Calculated properties

r2SCAN+rVV10 gives a periodic (110) heterostructure of alternating BaTiO3 and BaSnO3 perovskite layers (2 and 2 cation planes in turn, stress-free) (remark: not checked against measurements) an excess energy over a mechanical mixture of 0.5 perovskite BaTiO3 and 0.5 perovskite BaSnO3 of 0.7 meV per formula unit.